Computed values

According to r²SCAN, an O atom (bonded to 3 Ga; 2.92 Å from the defect) at an O vacancy (charge 0; the missing O was bonded to 3 Ga; nearest metals Ga at 1.7 Å, Ga at 1.7 Å, Ga at 2.1 Å, Ga at 3.1 Å and Ga at 3.2 Å) in amorphous Ga2O3 (remark: not checked against measurements; a learned potential made the glass; with the core hole its sign may differ) has an initial-state contribution to the O 1s binding energy shift from the average over O atoms in the defect-free film of -0.38 eV and an initial-state ΔBE(O 1s) vs. the same atom without the defect of -0.07 eV.
At the PBEsol on HSE06 geometries level, an O vacancy with added 2 H (charge 0; 0.6 Å into the amorphous HfO2 from the interface; nearest its centre are H at 0.8 Å, H at 1.1 Å and Hf at 1.9 Å) in a stack of a-HfO$_2$-coated a-SiO$_2$ (remark: atoms' shifts narrowly missed their lab check; one small model of the interface; includes a wider rearrangement of the stack) shows a defect-induced initial-state Si 2p core-level shift for one atom 3.4 Å from the defect center of 0.20 eV, a defect-induced initial-state O 1s core-level shift for one atom 3.5 Å from the defect center of 0.14 eV, a defect-induced initial-state Hf 4f core-level shift for one atom 3.6 Å from the defect center of 0.06 eV, a defect-induced initial-state O 1s core-level shift for one atom 3.8 Å from the defect center of -0.13 eV, a defect-induced initial-state Hf 4f core-level shift for one atom 3.8 Å from the defect center of -0.21 eV and a defect-induced initial-state O 1s core-level shift for one atom 3.9 Å from the defect center of 0.15 eV.
At the harmonic transition-state theory on RPBE//rev-vdW-DF2 level, the reaction Ni(CH3N(CH3)CH2C(CH3)O)* → Ni* + CH3N(CH3)CH2C(CH3)O* on Al-terminated Ni2Al3(10-11) (remark: the saddle has no imaginary mode on a rigid slab; an earlier saddle may be higher) shows a log10 of the forward rate constant in s⁻¹ at 200 °C of 1.7, a log10 of the forward rate constant in s⁻¹ at 300 °C of 3.5 and a log10 of the forward rate constant in s⁻¹ at 400 °C of 4.8.
According to transition-state theory on PBEsol with r2SCAN+rVV10's prefactor, a lone Ni atom adsorbed on Ru(0001) with both in-plane lattice constants expanded by 1.5% (remark: not checked against measurements) has a single-path hopping rate in the most favorable direction at 25 °C of 1e+07 s⁻¹, a single-path hopping rate in the most favorable direction at 100 °C of 1.3e+08 s⁻¹, a single-path hopping rate in the most favorable direction at 250 °C of 2.5e+09 s⁻¹ and a single-path hopping rate in the most favorable direction at 400 °C of 1.3e+10 s⁻¹.